Within PBEsol, C2Cr2N3Ti3 (I4mm) (external pressure of 12 GPa) is found to have a cell parameter a of 2.908 Å, a lattice parameter c of 20.61 Å, a mass density of 5.973 g/cc, a ⟨d_NN⟩ of 2.030 Å, a shortest bond length from Ti to its first coordination sphere of 2.040 Å and a distance from titanium to the furthest atom in its first coordination sphere of 2.125 Å.
AsO4Ta (Cmc2_1) was studied in r²SCAN, where its effective mass of electrons equals 2.40 m₀.